First-principles data

| Formula | Symmetry | Theory | Remark | Energy of mixing from Pb4SSeTe2 and Sn4SSeTe2 in the P4mm structure [meV/atom] |
|---|---|---|---|---|
| tetragonal Sn3PbSSeTe2 | I4mm | LDA | doubtful: it includes the strain energy of another functional's geometry | 2.636 |
| SnPb7S2Se2Te4 | I4mm | PET-OMat-S (machine-learned potential) | doubtful: the cell and its end members may not have kept one structure | -2.387 |